Simulation summary

A Ti-on-Hf substitution adjacent to a F-on-O substitution in polar orthorhombic HfO$_{2}$ (space group No. 29) (in its lowest form at each charge) was studied in DD-r2SCAN (remark: not checked against measurements), where its trap level E$_{t}$ − E$_{v}$ (0/-) equals 5.23 eV, its pressure dependence of the (0/-1) level above E$_{V}$, d(E$_{T}$ − E$_{V}$)/dP equals 27 meV/GPa and its pressure dependence of the (0/-1) level depth below E$_{C}$, d(E$_{C}$ − E$_{T}$)/dP equals -15 meV/GPa.
The C vacancy adjacent to a F-on-C substitution in 4H-SiC (in its lowest form at each charge) was studied in DD-r2SCAN (remark: its two charges lie on unlike sites or axes; not checked against measurements), where its trap level E$_{t}$ − E$_{v}$ (+/0) equals 2.24 eV, its pressure dependence of the (+1/0) level above E$_{V}$, d(E$_{T}$ − E$_{V}$)/dP equals 7 meV/GPa and its pressure dependence of the (+1/0) level depth below E$_{C}$, d(E$_{C}$ − E$_{T}$)/dP equals -4 meV/GPa.
Within hybrid DFT (HSE06), an Y-on-Si substitution in α-Si$_{3}$N$_{4}$ (on the 6c site with 4 N neighbours at a mean 1.74 Å) (remark: the host's gap may be too narrow; not checked against measurements) is found to have a trap level E$_{t}$ − E$_{v}$ (0/-) of 1.47 eV and a trap depth E$_{c}$ − E$_{t}$ (0/-) of 4.66 eV.
interstitial O in amorphous In-Ga oxide (In:Ga = 2:1) (at a site where it rests at charge 0 as a peroxide ion, with O bonded to In at 2.18 Å, In at 2.23 Å, In at 2.26 Å, and O bonded to In at 2.17 Å, In at 2.43 Å, In at 2.56 Å) was studied in DFT (r2SCAN) (remark: a learned potential made the glass; not checked against measurements, and a related check on crystals missed; one site in one model), where its trap level E$_{t}$ − E$_{v}$ (0/2-) equals 0.92 eV.
The C interstitial in HfZrO$_{4}$ (space group No. 4) (an ordered alloy) was studied in G0W0 from r2SCAN + r2SCAN relaxation energies (remark: a lower state may be missing; a charge may not be stable; the host's gap may be too narrow; not converged with the cell's size; not checked against measurements), where its trap level E$_{t}$ − E$_{v}$ (2+/+) equals 3.43 eV, its trap level E$_{t}$ − E$_{v}$ (+/0) equals 3.34 eV and its trap level E$_{t}$ − E$_{v}$ (0/-) equals 3.62 eV.
S on O's site in wurtzite BeO (space group P63mc) was studied in G0W0 from r2SCAN + r2SCAN relaxation energies (remark: the host's gap may be too narrow; the carriers probably lie mostly on the host's atoms; not converged with the cell's size; not checked against measurements), where its trap level E$_{t}$ − E$_{v}$ (+/0) equals 2.19 eV.
Within hybrid DFT (HSE06), a Hg-on-Zr substitution in baddeleyite (ZrO$_{2}$) (net spin 1 μB at charge -3 and 0 μB at charge -4) (remark: one charge is never the lowest (negative U); it has rearranged away from the named sites) is found to have a trap level E$_{t}$ − E$_{v}$ (3-/4-) of 3.77 eV and a trap depth E$_{c}$ − E$_{t}$ (3-/4-) of 1.52 eV.
A Sb-on-N substitution in 2H-AlN (in its lowest form at each charge) was studied in DD-r2SCAN (remark: not checked against measurements), where its trap level E$_{t}$ − E$_{v}$ (+/0) equals 2.52 eV, its pressure dependence of the (+1/0) level above E$_{V}$, d(E$_{T}$ − E$_{V}$)/dP equals 11 meV/GPa and its pressure dependence of the (+1/0) level depth below E$_{C}$, d(E$_{C}$ − E$_{T}$)/dP equals 33 meV/GPa.